Within ωB97M-V//r2SCAN+rVV10, the reaction N-H* + SiCl4 → N-SiCl3* + HCl (first ligand exchange) on β-Si3N4(0001) surface with 6.0 NH2/nm² and 6.0 NH/nm² (1.50 nm² cell) (remark: r2SCAN+rVV10 missed its lab check on barriers; a lower path may exist) is found to have an activation barrier (largest rise from a minimum to a saddle) of 0.22 eV, a transition-state energy (relative to the separated reactants) of -0.21 eV and a reverse barrier (from the adsorbed state) of 0.24 eV.

Within RPBE//r2SCAN+rVV10, the reaction O-H* + O-WCl5* → (O)2WCl4* + HCl (later ligand exchange; following O-H* + WCl6 → O-WCl5* + HCl; the grafted W is bonded to one O of the surface) on amorphous SiO2 with 4.1 OH per nm² (1.45 nm² cell) (remark: r2SCAN+rVV10 missed its lab check on barriers; may be largely strain; one patch of a glass that a learned potential made) is found to have an activation barrier of 1.98 eV and a reverse barrier (from the adsorbed products) of 1.47 eV.

The etch step (*Ge)SiH2(OH) + H(g) → *Ge• + SiH3(OH)(g) (H• breaking the last Si-Ge back bond, from the Si side) on Ge(111), with one H on each top Ge atom (1.25 nm² cell) was studied in r2SCAN+rVV10 (remark: this method missed its lab check on barriers; no saddle was found; semilocal DFT tends to lower or remove radicals' barriers), where its activation barrier (from the start of the path) equals 0.00 eV and its overall barrier (largest rise from any state to a later one, desorption included) equals 0.25 eV.

The reaction O-H* + Si2Cl6 → O-Si(SiCl3)Cl2* + HCl (first ligand exchange; SiCl3 = trichlorosilyl) on hydroxylated bixbyite In2O3(111), with 3.4 bridging OH per nm² (1.78 nm² cell) was studied in RPBE//r2SCAN+rVV10 (remark: r2SCAN+rVV10 missed its lab check on barriers; a more strongly bound state lies off this path; other bonds change too), where its activation barrier (from the adsorbed state) equals 0.64 eV.